Simulation summary

r²SCAN+rVV10//rev-vdW-DF2 run on reaction Ru(C2H5)Cp(CO)2* → RuCp(CO)2* + C2H5* on Ru(10-15) precovered with 8.9 CO per nm², surface cell area 1.69 nm² (remark: the same calculation in rev-vdW-DF2 missed its lab check on clean surfaces' barriers; the barrier may be far too high, as the path may not begin at the reactant's lowest pose) finished: activation barrier from the adsorbed reactant = 1.01 eV